Computed values

With DFT-LDA, we obtain for SrCaVO4 [#107] an E_f of -3.18 eV per atom.
With DFT (PBE), we obtain for Sn2ZrTiO6 [#99] an E_f of -2.38 eV per atom.
Calculations on Y6ScAlN8 [#10] with DFT (PBEsol) yield an E_f of -1.73 eV per atom.
With DFT (PBE), we obtain for PtCuAl4 [#123] (remark: doubtful: it includes the strain energy of another functional's geometry) an E_f of -0.32 eV per atom.
With DFT (PBEsol), we obtain for MgCdHg3Te5 [Imm2] an E_f of -0.32 eV per atom.
Calculations on LaZrNO2 [I212121] with SCAN (remark: doubtful: it includes the strain energy of another functional's geometry) yield an E_f of -3.15 eV per atom.
Calculations on AuSbSSe [#160] with PBE+D3(BJ) yield an E_f of 0.07 eV per atom.
Calculations on chalcopyrite LiInTe2 [#122] with PET-OMat-S+D3(BJ) (machine-learned potential) yield an E_f of -0.59 eV per atom.
With DFT (PBE), we obtain for ScSr2VO6 [#123] an E_f of -2.87 eV per atom.
With DFT (PBE), we obtain for TaNbP2 [P3m1] an E_f of -0.16 eV per atom.
Calculations on AgHg2InSe4 [#8] with r2SCAN meta-GGA yield an E_f of -0.38 eV per atom.
With SevenNet-0 (machine-learned potential), we obtain for ordered Cd0.5Zn0.5O [#156] an E_f of -1.21 eV per atom.
With r²SCAN+rVV10, we obtain for La2HfN2Te2 [P-6m2] (remark: doubtful: it includes the strain energy of another functional's geometry) an E_f of -1.24 eV per atom.
With PET-OMat-S (machine-learned potential), we obtain for Hg2SSe [Cm] an E_f of -0.15 eV per atom.
With DFT (PBEsol), we obtain for Na2Li2OTe [#160] an E_f of -1.02 eV per atom.
Calculations on Hf3Ta2NbC6 [#12] with PET-MAD-S 1.6 (machine-learned potential) yield an E_f of -0.95 eV per atom.